Simulation summary

Q: What does r2SCAN meta-GGA give for silver at a coherent Σ3 (111)[1-10] twin boundary in face-centered cubic rhodium (solute coverage of 1.33 nm⁻²) (remark: this method missed its lab check)?
A: The segregation energy at the most stable site, relative to the most stable site in bulk Rh (negative = bound) is -0.09 eV.

Q: What does DFT (PBEsol) give for Mo diffusion along the Rh(111)/Si-terminated 3C-SiC(111) coincidence interface (4:3 lattice match, 30° rotation, strains of 0.7% and 0.7% in SiC) (remark: the same calculation in r2SCAN missed its lab check; an idealized interface)?
A: The ΔE_seg (reference: most stable solute site in bulk Rh, negative = segregation favored) is -0.07 eV.